Computed values

Formula & Symmetry & Method & Mean atomic volume [Å3/atom] \\
\hline
orthorhombic La$_{3}$Pd$_{4}$Zn$_{4}$ intermetallic & Immm, no. 71 & r²SCAN & 20.5 \\